Computed values

According to r2SCAN+rVV10, one He atom on free-standing monolayer h-BN with a ten-atom hole (two fused rings) whose 8 rim atoms each carry one H (transition state for passage through the defect, whose two faces differ after relaxation, one taken as the upper) has a deformation energy E_def of the sheet of 0.02 eV and a total m_spin of 0.00 Bohr magnetons.
At the rev-vdW-DF2 on r2SCAN+rVV10 geometries level, the reaction Y-O + HF → Y-F + H-O of one molecule with one Y-O bond in amorphous phase of Y2Si2O7 (site: one bond selected for low TS energy, length: 2.41 Å, attacked Y neighbours: 8 O, leaving O neighbours: 1 Si + 3 Y, angles to the bond at O: 96°, 101°, 151°) (remark: the same calculation in r2SCAN+rVV10 missed its lab check on reaction energies; a learned potential made the glass; other bonds change too; the search is unsure in glasses with a metal; the molecule falls apart with no barrier; the attacked bond doesn't fully break) shows an energy change on reaction, starting from the free gas and the gas-free glass (negative when favoured) of -1.45 eV.
According to PBEsol on HSE06 geometries, a complex of interstitial H and a F atom occupying an O lattice site (H(i)–F(O)) in monoclinic HfO2 in P21/c, no. 14 (charge -1, spin 1/2, on the O site with 3 Hf at a mean 2.08 Å, about C1 symmetry, nucleus: H with 2 Hf at 2.00 to 2.05 Å, 1 F at 2.14 Å and 3 O at 2.20 to 2.25 Å, part of the defect, 3.11 Å from the atom with the most spin) (remark: this charge is never the stable one) has a ¹H isotropic hyperfine coupling constant of -0.32 MHz, a ¹H anisotropic hyperfine constant b (A∥ = a + 2b) of 0.78 MHz and a N↑ − N↓ in the atom's Voronoi cell of 0.001 electrons.
According to transition-state theory on r2SCAN+rVV10, the reaction HfCp(NMe2)3 → C11H22HfN3* + H* (by C-H scission; HfCp(NMe2)3 = (cyclopentadienyl)tris(dimethylamido)hafnium) at a full inhibitor layer of HCOOH (bound by HCOOH → CHO2* + ½ H2; 7.6 per nm²) on clean ruthenium (0001) surface (supercell area 1.57 nm², p_gas = 10 Pa) (remark: not checked against measurements; a product has no bond to the surface, and might desorb; an unconfirmed saddle; assumes that the H is carried off; the inhibitors move aside, over an unknown barrier; with estimated vibrations) has a common logarithm of the net per-site reaction rate in s⁻¹ at 150 °C, competition from other reactions ignored of -6.0, a common logarithm of the net per-site reaction rate in s⁻¹ at 250 °C, competition from other reactions ignored of -6.3 and a common logarithm of the net per-site reaction rate in s⁻¹ at 350 °C, competition from other reactions ignored of -6.4.